Within r2SCAN ΔSCF, a Ga atom (neighbours O at 1.80, 1.81, 1.87 and 1.94 Å; nearest metal Zn at 2.84 Å) in low-density amorphous InGaZnO<sub>4</sub> (5.24 g/cm³) (defect-free, melt-quenched sample 1) (remark: not checked against measurements; a learned potential made the glass) is found to have a core-level Ga 2p binding-energy shift (relative to its element's mean in the defect-free film) of 0.23 eV.